First-principles data

Crystal  Symmetry  System  Functional  V/N [Å^3/atom]
Mn2Cu5Ni5  Pmc21  2 + 2 superlattice  PBEsol  11.1